Calculated properties

Formula & Symmetry & Functional & E_form [eV/atom] & lab value \\
\hline
Co18Au20Ge3 & I4/mmm & DFT-r2SCAN & 0.0 & - \\
CaTeO3 & Pca21 & r²SCAN+rVV10 & -2.1 & CaTeO3 (phase not stated): formation enthalpy -1123 kJ/mol \\
Pt₅Cu₃Zn & P3̄m1 & DFT-r2SCAN & -0.2 & - \\
La₃Hf₄N₈ & R3̄m & DFT-r2SCAN & -1.7 & - \\
Al₃VO₆ & P1̄ & r²SCAN+U & -3.2 & - \\
Ba5Al12SnO24 & P3 & DFT-r2SCAN & -3.2 & - \\
T2-MgAl₂C₂ & - & r²SCAN+rVV10 & -0.2 & - \\
Ag₄PbMg₁₃In₂Te₂₀ & P1 & r²SCAN+rVV10 & -0.7 & - \\
Ru₃OsP₄ & Pm & DFT-r2SCAN & -0.5 & - \\
ZnBeF₄ & Cmcm & DFT-r2SCAN & -3.0 & - \\
NbSb₂O₅Cl & P1̄ & r²SCAN+D4 & -2.0 & - \\
ScZr₆Sn₂N₆ & R3̄m & DFT-r2SCAN & -1.6 & - \\
BaAu4In4 & P42/nmc & DFT-r2SCAN & -0.5 & - \\
PtZnGe & F4̄3m & r²SCAN+rVV10 & -0.4 & - \\
ThSiO & Cmcm & DFT-r2SCAN & -2.4 & - \\
MoGe₂ & C2/m & DFT (LDA) & -0.2 & - \\
LiAlSiC2 & P21/c & DFT-r2SCAN & -0.2 & - \\
Mn₃Co₄Ge₆ & Cmm2 & DFT-r2SCAN & -0.1 & - \\
LiY₂AgTe₄ & P4̄ & r²SCAN+rVV10 & -1.3 & - \\
HgTe & P6₂22 & r²SCAN+rVV10 & -0.1 & HgTe (F-43m): formation enthalpy -33.9 kJ/mol (298 K) \\
Zr5HgCdPbB8 & P3m1 & DFT-r2SCAN & -0.8 & - \\
Ba₇Ga₆C₃₆ & P6̄2m & DFT-r2SCAN & -0.2 & - \\
Pd₅Ag₄Al & Cmmm & DFT-r2SCAN & -0.3 & - \\
Ba₃ScTi₂O₉ & Cmcm & DFT-r2SCAN & -3.3 & - \\
Ac₄GeSe₃ & I4/mmm & DFT-r2SCAN & -1.9 & - \\
Mg₁₇Sb₄Te₁₁ & Imm2 & r²SCAN+rVV10 & -0.8 & - \\
Cu₅Sb₄Te₅ & Imm2 & DFT-r2SCAN & -0.1 & - \\
TlCaN & P4/nmm & DFT-r2SCAN & -0.5 & - \\
Al₂TaMo₂N₆ & Cmcm & DFT-r2SCAN & -1.0 & - \\
MgSc2Te4 & R-3m & r²SCAN+rVV10 & -1.3 & - \\
KZr₃₀Ge₆Si₂N₁₀Te₄ & Amm2 & DFT-r2SCAN & -1.3 & - \\
NaLaBiScO₆ & Pc & DFT-r2SCAN & -2.5 & - \\